When Sr$_{24}$Hf$_3$TcO$_{32}$ (space group Pm$\bar{3}$m) is calculated with r2SCAN meta-GGA (remark: the magnetic order is undecided), the largest atomic moment is 1.81 μB, the magnetisation is 0.03 T and the lead of parallel spins over the best other order is 0.0 meV per magnetic atom. We ran r2SCANh on Ag$_{16}$Zn$_8$Si$_8$Se$_{31}$S (space group P1) and found that its density is 5.36 g/cm³ and its energy above competing phases is 3 meV/atom. We ran r2SCAN+U, scaled to measurement on Ba$_2$Mg$_3$F$_{10}$ (space group C2/m) and found that its energy of Mn²⁺'s emission from r2SCAN+U is 1.96 eV. We ran r2SCAN+rVV10 on La5GaSn2 (space group I4/mcm) and found that its formation energy is -0.75 eV per atom.